DFT results

rev-vdW-DF2 run on orthorhombic SrZrO₃ (#62), +0.75% uniaxial strain along [010] finished: energy relative to the unstrained cell = 0.555 meV/atom, uniaxial stress, positive in tension = 1.781 GPa
PET-OMat-S (machine-learned potential) run on In₅Sb₄As (#160), +1.5% uniaxial strain along [0001] finished: energy relative to the unstrained cell = 1.540 meV/atom, uniaxial stress, positive in tension = 0.978 GPa